First-principles data

## MgAl2O4 in non-crystalline form, one N2 molecule, at one cell's bottleneck, in a ring of 5 Al, 1 Mg and 6 O atoms, centred 1.71 Å from the nearest atom of the undisturbed glass, closest contact N to O 2.21 Å, at the transition state
r2SCAN+rVV10 results
remark: a learned potential made the glass; bonds of the glass change; the gas is partly an ion, which semilocal DFT favours; a lower path may be missing
highest harmonic vibrational wavenumber of the guest in the rigid glass: 2330 1/cm
2nd highest harmonic frequency of the guest (host atoms fixed): 460 1/cm
3rd highest harmonic frequency from the guest-only partial Hessian: 350 1/cm
4th highest harmonic normal-mode frequency of the gas species with the glass network fixed: 310 1/cm
5th highest harmonic normal-mode frequency of the gas species with the glass network fixed: 220 1/cm

## ZnSnO3 in non-crystalline form, one H2O molecule, at one cell's lowest site, centred 1.18 Å from the nearest atom of the undisturbed glass, closest contact H to O 1.39 Å, at rest
r2SCAN+rVV10 results
remark: a learned potential made the glass; bonds of the glass change; for the intact gas, which may also react with the glass; the energy may include a settling of the glass
highest harmonic vibrational wavenumber of the guest in the rigid glass: 3170 1/cm
2nd highest harmonic frequency of the guest (host atoms fixed): 2080 1/cm
3rd highest harmonic frequency from the guest-only partial Hessian: 1570 1/cm
4th highest harmonic normal-mode frequency of the gas species with the glass network fixed: 1090 1/cm
5th highest harmonic normal-mode frequency of the gas species with the glass network fixed: 1010 1/cm
6th highest harmonic normal-mode frequency of the gas species with the glass network fixed: 930 1/cm

## amorphous Nb2O5, one N2 molecule, at one cell's lowest site, centred 2.77 Å from the nearest atom of the undisturbed glass, closest contact N to O 2.78 Å, at rest
r2SCAN+rVV10 results
remark: a learned potential made the glass
highest harmonic vibrational wavenumber of the guest in the rigid glass: 2490 1/cm
2nd highest harmonic frequency of the guest (host atoms fixed): 170 1/cm
3rd highest harmonic frequency from the guest-only partial Hessian: 140 1/cm
4th highest harmonic normal-mode frequency of the gas species with the glass network fixed: 130 1/cm
5th highest harmonic normal-mode frequency of the gas species with the glass network fixed: 110 1/cm
6th highest harmonic normal-mode frequency of the gas species with the glass network fixed: 60 1/cm

## In2O3 in non-crystalline form, one H2 molecule, at one cell's lowest site, centred 2.08 Å from the nearest atom of the undisturbed glass, closest contact H to O 1.89 Å, at rest
r2SCAN+rVV10 results
remark: a learned potential made the glass; for the intact gas, which may also react with the glass
highest harmonic vibrational wavenumber of the guest in the rigid glass: 3970 1/cm
2nd highest harmonic frequency of the guest (host atoms fixed): 910 1/cm
3rd highest harmonic frequency from the guest-only partial Hessian: 760 1/cm
4th highest harmonic normal-mode frequency of the gas species with the glass network fixed: 590 1/cm
5th highest harmonic normal-mode frequency of the gas species with the glass network fixed: 440 1/cm
6th highest harmonic normal-mode frequency of the gas species with the glass network fixed: 420 1/cm

## GeSe2 in non-crystalline form, one He atom, at one cell's bottleneck, centred 2.21 Å from the nearest atom of the undisturbed glass, closest contact He to Se 2.81 Å, at the transition state
r2SCAN+rVV10 results
remark: a learned potential made the glass
highest harmonic vibrational wavenumber of the guest in the rigid glass: 360 1/cm
2nd highest harmonic frequency of the guest (host atoms fixed): 240 1/cm